First-principles data

* PbZnTe₂ in R3m, nanosheet, 3 layers: r2SCAN+D3(BJ) (remark: doubtful) electron affinity 4.39 eV
* Ta₃Fe in Pm3̄n, neutral tantalum antisite on the iron site, 32-atom cell, Fe-rich: LDA (remark: doubtful: it includes the strain energy of another functional's geometry) formation energy 0.82 eV
* Y₂IrGe, (010)-oriented slab, about 8 Å thick (on the ordered crystal's own axes), with Ni for the outermost Ir: r²SCAN calculated bandgap energy 0.00 eV
* Hf₂Ga₂Al in Fdd2, neutral interstitial nitrogen atom, 30-atom cell: HSE06 mean density of states in a window of roughly ±0.4 eV centred on EF 0.311 states/eV per atom
* ordered PbS₀.₂Se₀.₈ in I4/m, substitutional germanium impurity at the lead site (next to 2 S and 4 Se), 1 in 15: PBEsol energy of substitution 0.80 eV
* ordered Hf₀.₆Zr₀.₄S₁.₈Se₀.₂ in P3m1, neutral vacancy on the zirconium sublattice (site 2 of 2), 45-atom cell: HSE06+D3(BJ) calculated widest gap in the density of states around EF 1.190 eV, calculated highest occupied to lowest unoccupied eigenvalue gap 1.190 eV
* ordered NbW₀.₅Mo₀.₅ in F4̄3m, neutral niobium antisite on the molybdenum site, 32-atom cell, from the pure elements: SCAN (remark: doubtful: it includes the strain energy of another functional's geometry) formation energy 0.14 eV
* In4Al3P2As5 in Cm, Sn substituting for As (site 1 of 5), 1 in 15: MACE-MPA-0 (machine-learned potential) energy of substitution 1.12 eV
* ordered HgSe₀.₅Te₀.₅ in I4̄2d: r²SCAN a 6.395 Å, c-axis length 12.73 Å
* V₄W₃ in I4/mmm, neutral vanadium antisite on the tungsten site (8-fold site), 35-atom cell, V-rich: PET-MAD-S 1.6 (machine-learned potential) formation energy 0.11 eV
* HfZr4Ag in P4/mmm, neutral Zr vacancy (next to 4 Ag and 8 Zr), 24-atom cell, from the pure elements: r2SCAN+rVV10+SOC formation energy 2.42 eV
* TiSnS3Se in Cm: rVV10 mean density of states in a window of roughly ±0.2 eV centred on EF 0.337 states/eV per atom
* (110)-oriented TiNbMnRu surface in F4̄3m, 6.5 Å film: LDA WF 4.74 eV
* HfNbZr₂Ti₄As₄ in Amm2: PBEsol formation energy per atom -0.95 eV/atom
* Ta₃TiCo₁₂ in Immm: EAM (force field) G_VRH 68.09 GPa, VRH Young's modulus 183.6 GPa, highest Γ-point phonon frequency of the simulation cell 335.4 1/cm, energy relative to the composition-weighted average of TiCo₃ and TaCo₃ in their I4/mmm forms -4.551 meV atom⁻¹, Poisson's ratio from the Hill-averaged bulk and shear moduli 0.348, polycrystalline longitudinal elastic wave velocity vl 5.194 km s⁻¹
* CsKPtTe₂ in Imm2: HISS (remark: doubtful) average electron effective mass 0.47 m_0